DFT results

When an O atom (bonded to 2 In and 1 Zn; 3.17 Å from the defect) at interstitial H (charge +1; as a hydroxyl; nearest metals Zn at 2.5 Å, In at 2.6 Å, Ga at 2.9 Å, Zn at 2.9 Å and Zn at 3.1 Å) in InGaZnO<sub>4</sub> (amorphous, quench rate = 3 K/ps) is calculated with HSE06 on r2SCAN geometries (remark: such values missed their lab check; a learned potential made the glass; includes a lasting rearrangement of the glass), the quadrupole coupling C_Q of ¹⁷O is 4.88 MHz.